DFT results

TASK on r2SCAN geometries gives sulfur-doped 4H-SiC (P6_3mc) containing 3.0×10²¹ cm⁻³ of substitutional S_C (6.25% of that sublattice) (neutral dopant in a periodic supercell, hexagonal site with 4 Si neighbors, undoped r2SCAN lattice parameters, 3m site symmetry, without SOC) (remark: not checked against measurements; the structure may be peculiar to so small a cell; another form is close in energy, and other methods may prefer it; the conduction band edge is ill-defined) a ΔE of the fourth-lowest split CBM level relative to the undoped CBM of 0.399 eV and a spectral weight fraction of the fourth-lowest component of the split conduction band edge of 21 %.